L12 TiPt3 (Pm-3m), Au substituting for Pt, 1 in 24 | r²SCAN | density of states N(E) averaged over approximately E_F ± 0.4 eV 0.833 states/eV per atom
Co6NiSi7 (C2/m, #12) | HSE | density of states N(E) averaged over approximately E_F ± 0.4 eV 0.200 states/eV per atom | near-E_F spin polarization -24.81 % | highest spin magnetic moment among all atomic sites 1.101 Bohr magnetons
V4AuCuC2 (P-6m2, #187), Cu-site Ni, 1 in 4 | HISS | density of states N(E) averaged over approximately E_F ± 0.4 eV 0.461 states/eV per atom
CrCoAl5 (P4/mmm, #123), neutral Cr antisite on the Co site, 28-atom cell | r²SCAN | density of states N(E) averaged over approximately E_F ± 0.4 eV 0.403 states/eV per atom | near-E_F spin polarization -0.03 % | M_tot per cell 14.36 Bohr magnetons | highest spin magnetic moment among all atomic sites 3.313 Bohr magnetons
VRh (P4/mmm, #123) | TM | density of states N(E) averaged over approximately E_F ± 0.4 eV 1.087 states/eV per atom
YZrB4 (P6/mmm, #191), neutral vacant B site, 24-atom cell | r2SCAN+SOC | density of states N(E) averaged over approximately E_F ± 0.4 eV 0.275 states/eV per atom
WAl3 (Pmm2, #25), neutral vacant W site, 32-atom cell | optB88-vdW | density of states N(E) averaged over approximately E_F ± 0.4 eV 0.297 states/eV per atom
La4Pt3Zn (Pmm2, #25) | HISS | density of states N(E) averaged over approximately E_F ± 0.4 eV 0.620 states/eV per atom
Lu2Ru2O7 (Fd-3m, #227), Ru-site Mo, 1 in 8 | GGA-PBEsol | density of states N(E) averaged over approximately E_F ± 0.4 eV 0.518 states/eV per atom | near-E_F spin polarization -45.29 % | M_tot per cell 11.3 Bohr magnetons | highest spin magnetic moment among all atomic sites 1.103 Bohr magnetons
Fe7PdB4 (Imma), middle pair | r²SCAN | density of states N(E) averaged over approximately E_F ± 0.4 eV 0.437 states/eV per atom | near-E_F spin polarization -42.02 % | M_tot per cell 33.39 Bohr magnetons | highest spin magnetic moment among all atomic sites 2.660 Bohr magnetons | energy change ΔE on forming the pair from isolated defects -0.154 eV
PdNiGe (P4/nmm), Fe substituting for Ni, 25% Fe | HSE | density of states N(E) averaged over approximately E_F ± 0.4 eV 0.220 states/eV per atom | near-E_F spin polarization -32.01 % | M_tot per cell 2.048 Bohr magnetons | highest spin magnetic moment among all atomic sites 2.697 Bohr magnetons
Sc3GaN (Pm-3m, #221) | r²SCAN | density of states N(E) averaged over approximately E_F ± 0.4 eV 0.424 states/eV per atom